* iridium (space group Fm3̄m), interstitial sulfur: RPBE (remark: not checked against measurements) formation energy above that of the most favorable S site 2.30 eV
* Cu (space group Fm-3m), interstitial S: RPBE (remark: not checked against measurements; may not be converged with the cell's size) formation energy above that of the most favorable S site 1.60 eV
* Rh (space group Fm-3m), S on Rh's site: RPBE (remark: not checked against measurements) formation energy above that of the most favorable S site 0.00 eV
* molybdenum (space group Im3̄m), substitutional sulfur: RPBE (remark: not checked against measurements) formation energy above that of the most favorable S site 0.00 eV
* CuAl2 (space group I4/mcm), off-center S on Al's site: RPBE (remark: not checked against measurements) defect formation energy relative to the lowest-energy S site at the Cu-rich limit where a native defect becomes spontaneous 0.00 eV, defect formation energy relative to the lowest-energy S site at the Al-rich limit where a native defect becomes spontaneous 0.23 eV, formation energy relative to the most stable S site, at the midpoint of the chemical potential range 0.04 eV
* Ru (space group P63/mmc), interstitial S: r2SCAN (remark: not checked against measurements) formation energy above that of the most favorable S site 1.99 eV
* cobalt monosilicide (space group P2₁3), substitutional S (S_Co) in the off-centre configuration: PBEsol (remark: not checked against measurements) defect formation energy relative to the lowest-energy S site at the Co-rich limit where a native defect becomes spontaneous 4.87 eV, defect formation energy relative to the lowest-energy S site at the Si-rich limit where a native defect becomes spontaneous 0.80 eV, formation energy relative to the most stable S site, at the midpoint of the chemical potential range 2.83 eV